Computed values

formula & symmetry & system & method & remark & ΔE$_{f}$ [eV] \\
\hline
CdHg$_{2}$S$_{3}$ & No. 119 & neutral mercury-site vacancy ($\mathrm{V_{Hg}}$), 30-atom host supercell, chemical potentials taken from the elemental phases & mBEEF & doubtful: it includes the strain energy of another functional's geometry & 2.8 \\
CuInSn & No. 129 & neutral copper antisite on the tin site ($\mathrm{Cu_{Sn}}$), 24-atom host supercell, chemical potentials taken from the elemental phases & DFT (r2SCAN) & - & 0.4 \\
In$_{5}$GaAs$_{2}$Sb$_{4}$ & No. 1 & neutral antimony-site vacancy ($\mathrm{V_{Sb}}$) (site 2 of 4), 36-atom host supercell, chemical potentials taken from the elemental phases & r2SCAN+SOC & doubtful: it includes the strain energy of another functional's geometry & 2.4 \\
TiV$_{7}$ & No. 166 & neutral vanadium antisite on the titanium site, Ti-rich environment, 32 atoms per supercell & DFT (PBEsol) & - & -0.3 \\
AuSb$_{2}$F$_{12}$ & No. 2 & neutral fluorine-site vacancy ($\mathrm{V_{F}}$) (site 2 of 6), 30-atom host supercell, chemical potentials taken from the elemental phases & DFT (r2SCAN) & doubtful: it includes the strain energy of another functional's geometry & 2.7 \\
ordered PbZr$_{0.5}$Ti$_{0.5}$O$_{3}$ & No. 8 & neutral zirconium-site vacancy ($\mathrm{V_{Zr}}$), 40-atom host supercell, chemical potentials taken from the elemental phases & MS2 & doubtful: it includes the strain energy of another functional's geometry & 14.1 \\
TiCo$_{2}$Al$_{2}$ & No. 139 & neutral aluminum-site vacancy ($\mathrm{V_{Al}}$), 25-atom host supercell, chemical potentials taken from the elemental phases & DFT (r2SCAN) & - & 2.8 \\
Hf$_{5}$CuSb$_{3}$ & No. 193 & neutral hafnium antisite on the copper site ($\mathrm{Hf_{Cu}}$), 36-atom host supercell, chemical potentials taken from the elemental phases & DFT (r2SCAN) & - & 2.9 \\
TiTa3Mo4 & P4/mmm & neutral Mo-on-Ti antisite, 32-atom cell, from the pure elements & DFT (PBEsol) & - & -0.2 \\
ordered BiSbS$_{0.5}$Te$_{2.5}$ & No. 8 & neutral antimony-site vacancy ($\mathrm{V_{Sb}}$) (site 2 of 2), 30-atom host supercell, chemical potentials taken from the elemental phases & r2SCAN+D3(BJ) & - & 2.1 \\
RhPtPdSn & Pmmm & neutral Pd-on-Pt antisite, 32-atom cell, from the pure elements & hybrid DFT (HSE06) & doubtful: it includes the strain energy of another functional's geometry & 0.0 \\
RbLiTe & No. 129 & neutral hydrogen at an interstitial site ($\mathrm{H_{i}}$), 48-atom host supercell, chemical potentials taken from the elemental phases & MACE-MPA-0 (machine-learned potential) & - & 1.0 \\
ordered In$_{0.25}$Al$_{0.75}$P & No. 115 & neutral phosphorus self-interstitial ($\mathrm{P_{i}}$), 64-atom host supercell, chemical potentials taken from the elemental phases & TM & doubtful: it includes the strain energy of another functional's geometry & 3.0 \\
Ag6InSn & P-6m2 & neutral Sn interstitial, 24-atom cell, from the pure elements & mBEEF & doubtful: it includes the strain energy of another functional's geometry & 2.6 \\
ordered In$_{0.25}$Ga$_{0.5}$Al$_{0.25}$Sb & No. 111 & neutral aluminum self-interstitial ($\mathrm{Al_{i}}$), 32-atom host supercell, chemical potentials taken from the elemental phases & PET-OMAD-S (machine-learned potential) & - & 1.4 \\
Y$_{8}$P$_{3}$S$_{4}$ & No. 12 & neutral yttrium-site vacancy ($\mathrm{V_{Y}}$) (next to 3 P and 3 S), 30-atom host supercell, chemical potentials taken from the elemental phases & hybrid DFT (HSE06) & doubtful: it includes the strain energy of another functional's geometry & 3.4 \\
Pb$_{4}$Cd$_{3}$SnSe$_{8}$ & No. 6 & neutral lithium at an interstitial site ($\mathrm{Li_{i}}$), 32-atom host supercell, chemical potentials taken from the elemental phases & hybrid DFT (HSE06) & doubtful: it includes the strain energy of another functional's geometry & -0.3 \\
Ru$_{3}$Pt$_{4}$NiAl$_{4}$ & No. 8 & neutral aluminum-site vacancy ($\mathrm{V_{Al}}$) (next to 4 Pt and 3 Ru), 36-atom host supercell, chemical potentials taken from the elemental phases & DFT (PBEsol) & - & 3.2 \\
Cd$_{5}$ZnS$_{5}$Se & No. 8 & neutral lithium at an interstitial site ($\mathrm{Li_{i}}$), 36-atom host supercell, chemical potentials taken from the elemental phases & r2SCAN+D4 & doubtful & 0.3 \\
Ti2AlN & R3m & neutral Ti vacancy (site 1 of 2), 28-atom cell, from the pure elements & DFT (r2SCAN) & - & 3.7 \\
Fe2Zn2OTe3 & P2221 & neutral Fe vacancy, 32-atom cell, from the pure elements & DFT (PBEsol) & - & -0.9 \\
Mo$_{3}$Ru & No. 223 & neutral ruthenium-site vacancy ($\mathrm{V_{Ru}}$), Ru-rich environment, 32 atoms per supercell & DFT (PBEsol) & - & 3.0 \\
Ca3MgO4 & P4/mmm & neutral O vacancy (next to 2 Ca and 4 Mg), 32-atom cell, from the pure elements & revTPSS & doubtful: it includes the strain energy of another functional's geometry & 6.0 \\
hexagonal lutetium(III) hydride & - & neutral oxygen at an interstitial site ($\mathrm{O_{i}}$), H-rich environment, 24 atoms per supercell & hybrid DFT (HSE06) & doubtful: it includes the strain energy of another functional's geometry & -2.9 \\
GdNiBi & F-43m & neutral O interstitial, 24-atom cell, from the pure elements & DFT (r2SCAN) & doubtful: it includes the strain energy of another functional's geometry & -1.6 \\
YZr$_{2}$Ga$_{9}$ & No. 123 & neutral zirconium-site vacancy ($\mathrm{V_{Zr}}$), 24-atom host supercell, chemical potentials taken from the elemental phases & r2SCAN+SOC & doubtful: it includes the strain energy of another functional's geometry & 2.2 \\
BaLaRu$_{2}$Ge$_{2}$ & No. 99 & neutral germanium-site vacancy ($\mathrm{V_{Ge}}$) (site 2 of 2), 24-atom host supercell, chemical potentials taken from the elemental phases & DFT (PBEsol) & - & 3.6 \\
YRuAl11 & P-1 & neutral Al vacancy (next to 9 Al, 1 Ru and 2 Y), 26-atom cell, from the pure elements & hybrid DFT (HSE06) & doubtful: it includes the strain energy of another functional's geometry & 0.5 \\
Y$_{4}$PtGa$_{3}$ & No. 1 & neutral gallium antisite on the yttrium site ($\mathrm{Ga_{Y}}$) (next to 3 Ga and 4 Pt), 32-atom host supercell, chemical potentials taken from the elemental phases & hybrid DFT (HSE06) & doubtful: it includes the strain energy of another functional's geometry & 1.8 \\
Y$_{3}$InO & No. 194 & neutral hydrogen at an interstitial site ($\mathrm{H_{i}}$), 30-atom host supercell, chemical potentials taken from the elemental phases & DFT (r2SCAN) & - & -1.0 \\
Cs$_{2}$NbSBr$_{5}$ & No. 107 & neutral bromine antisite on the sulfur site ($\mathrm{Br_{S}}$), 36-atom host supercell, chemical potentials taken from the elemental phases & r2SCAN+D3(BJ)-ATM & - & -0.5 \\
VMoIr$_{6}$ & No. 187 & neutral molybdenum antisite on the iridium site ($\mathrm{Mo_{Ir}}$) (site 2 of 2), 24-atom host supercell, chemical potentials taken from the elemental phases & DFT (r2SCAN) & - & 0.5 \\